Calculated properties

DFT-HSE06 predicts that a-In-Sb-O (In:Sb = 5:1) containing an H_i defect (remark: a learned potential made the glass; not checked against measurements; only 4 of 12 sites gave a value; a larger cell would probably lower r2SCAN's barrier at most sites) has a standard deviation among sites of the lowest single-hop barrier for hydrogen hopping from a metal to a hydroxyl, charge state -1 of 0.12 eV.